First-principles data

When Ta replacing Hf in hexagonal B₂Hf in P6/mmm (chemical-potential range limited by precipitation of the pure elements or by vacancies forming spontaneously, without other compounds as competing phases) is calculated with optB86b-vdW on r²SCAN geometries (remark: not checked against measurements; may not be converged with the cell's size), the heat of solution of bulk tantalum at the Hf-rich limit is 0.97 eV and the heat of solution of bulk tantalum at the B-rich limit is -2.15 eV.

When an extra Y atom in organosilicate glass (SiCOH) with one methyl group to three Si (Fermi level at mid-gap) is calculated with PBEsol on r²SCAN geometries (remark: not checked against measurements; the glass is a bond-switching model; a higher charge may be more stable), the energetically favoured charge state is 1 e.

We ran r²SCAN on r²SCAN+rVV10 geometries on a surface W atom (bonded to 10 W, and to Al of the adsorbate; level with the adsorbate-free surface's top heavy atom; one of 3 alike) beside the adsorbed product of the step AlMe* → Al* + Me* (earlier: AlMe3 monomer dissociates at its bond to Me, then the fragment gives Me to the face) on clean W(110) (adsorbate coverage of 0.88 per nm²) (remark: the product may have lower forms) and found that its W Bader charge (ground state) is -0.42 e, its Bader charge of W with the core hole (hole charge included) is -1.04 e and its difference between the highest and lowest initial-state W 4f7/2 shifts of like atoms is 0.31 eV.

When an O atom (bonded to 1 In, 1 Ga and 2 Zn; to 1 Ga and 3 Zn without the defect; 3.67 Å from the defect) at interstitial H (charge +1; as a hydroxyl; nearest metals Zn at 2.4 Å, Zn at 2.4 Å, Zn at 2.5 Å, Ga at 2.6 Å and Zn at 2.6 Å) in amorphous In-Ga-Zn oxide (In:Ga:Zn = 1:3:6) is calculated with HSE06 on r²SCAN geometries (remark: such values missed their lab check; a learned potential made the glass), the oxygen-17 quadrupolar coupling C_Q is 4.24 MHz.

We ran ωB97M-V/SMD//B3LYP-D4 on Ge–Si bond oxidation in GeH₂F-SiH₃ (SiGe model cluster) by aqueous HO₂⁻ (multistep oxidation in 1 M etchant with 3 extra explicit solvent waters) (remark: this method missed its lab check; the vibrations don't confirm a saddle) and found that its electronic energy of the second transition state relative to the separated reactants (Si-O forms and Ge-O breaks) is -30.8 kJ/mol.

When an O atom (bonded to 1 In and 2 Ga; 2.75 Å from the defect) at an O vacancy (charge +2; the missing O was bonded to 1 In and 2 Ga; nearest metals Ga at 1.9 Å, In at 2.2 Å, Ga at 2.3 Å, Ga at 3.2 Å and Ga at 3.3 Å) in amorphous In-Ga oxide (In:Ga = 1:5) is calculated with r²SCAN (remark: not checked against measurements; a learned potential made the glass; without the cell's charged background, about 0.2 eV higher per unit of positive charge; with the core hole its sign may differ), the initial-state O 1s binding energy relative to the average for oxygen in the defect-free film is 0.56 eV and the O 1s binding energy shift in the initial-state approximation, relative to the same atom without the defect is 0.01 eV.

When the band of the bend of OH bonded to Si (mixed with the Si-O stretch of OH bonded to Si; motion of the slab's own bonds; 2 modes per cell) at the reacting site before the step O-HfBr3* + H → O-HfBr2* + HBr (earlier: HfBr4 binds at O-H and loses Br as HBr) on α-cristobalite SiO₂(101) with a single-silanol density of 4.9 nm⁻² (slab model with a cell area of 1.6 nm²) is calculated with r²SCAN+rVV10 (remark: such values missed their lab check in r2SCAN+rVV10; less sure, as it couples to atoms that were held), the harmonic band position averaged over modes with intensities as weights is 873 cm^-1.

When N replacing O adjacent to Ti replacing Hf in ferroelectric orthorhombic HfO₂ (charge 0, spin 1/2, on the O site with 3 Hf at a mean 2.10 Å, about C1 symmetry, nucleus: O with 3 Hf at 2.02 to 2.16 Å, 2.69 Å from the atom with the most spin) is calculated with r²SCAN on HSE06 geometries (remark: this charge is never the stable one; the electron may be partly the host's own), the nuclear quadrupole coupling constant of ¹⁷O is 1.68 MHz and the N↑ − N↓ in the atom's Voronoi cell is 0.040 electrons.

We ran RPBE//rev-vdW-DF2 on SiH₃SiH₂SiH₂ adsorbed on Si-terminated CoSi₂(111) precovered with 0.7 iPr-dad per nm² (1.49 nm² cell, iPr-dad: 1,4-diisopropyl-1,4-diazabutadiene) (remark: the same calculation in rev-vdW-DF2 missed its lab check on clean surfaces; an adsorbed state may be short-lived) and found that its formation energy ΔE_f with respect to gaseous SiH₄ and H₂ is -0.12 eV.

When a bilayer of PtSSe (S-Pt-Se from the bottom) on ZrS2 in AbC AcB stacking (sites lettered from the bottom, anions in capitals, strained to a common lattice) is calculated with rev-vdW-DF2 (remark: not checked against measurements), the VBM relative to the vacuum level above is -5.588 eV and the E_CBM w.r.t. the vacuum above the top surface is -4.864 eV.

When the band of the C-N stretch of N bonded to C and Mo (mixed with the rock of CH3 bonded to C; skeletal bend at C bonded to three C and N; the lower in wavenumber of 2 such; one mode per cell) at the reacting site after the step N-H* + Mo(NtBu)2(NMe2)2 → N-Mo(NtBu)2(NMe2)* + HNMe2 on β-Si₃N₄(0001) functionalized with NH₂ at 6.0/nm² and NH at 6.0/nm² (slab model with a cell area of 1.5 nm²) is calculated with rev-vdW-DF2 (remark: not checked against measurements; the product may have lower forms), the IR intensity per cell with the field normal to the surface is 0.9 km/mol.

When the reaction Zr(cyclo[C(CH2)CHCHCHCH])(CH3O)(MeCp)(CH3)* → Zr(CH3O)(MeCp)(CH3)* + cyclo[C(CH2)CHCHCHCH]* on Al-terminated D023-ZrAl3(110) is calculated with optB88-vdW//rev-vdW-DF2 (remark: this method puts whole depositions too far uphill), the reaction energy at infinite separation of the adsorbed species is -0.23 eV.